First-principles data

[PET-OMat-S (machine-learned potential)] Pd2AuIn2 [P3m1]: shear modulus (Hill average) = 21.66 GPa, Young's modulus (Hill average) = 60.29 GPa, elastic constant C11 = 121.7 GPa, elastic constant C12 = 78.98 GPa, elastic constant C13 = 67.52 GPa, elastic constant C33 = 171.6 GPa
[GFN1-xTB (tight binding)] In2Ga2AlP5 [I-4m2]: shear modulus (Hill average) = 32.53 GPa, Young's modulus (Hill average) = 84.77 GPa, elastic constant C11 = 123.2 GPa, elastic constant C12 = 35.55 GPa, elastic constant C13 = 56.89 GPa, elastic constant C33 = 99.95 GPa
[DFT (PBEsol)] ZnAlSbS [R3m]: shear modulus (Hill average) = 28.07 GPa, Young's modulus (Hill average) = 72.38 GPa, elastic constant C11 = 95.48 GPa, elastic constant C12 = 36.68 GPa, elastic constant C13 = 33.61 GPa, elastic constant C33 = 117.8 GPa
[PET-OMat-S (machine-learned potential)] MgTiAuZn [F-43m]: shear modulus (Hill average) = 42.75 GPa, Young's modulus (Hill average) = 111.9 GPa, elastic constant C11 = 123.5 GPa, elastic constant C12 = 84.28 GPa, elastic constant C44 = 71.50 GPa, Poisson's ratio (Hill average) = 0.308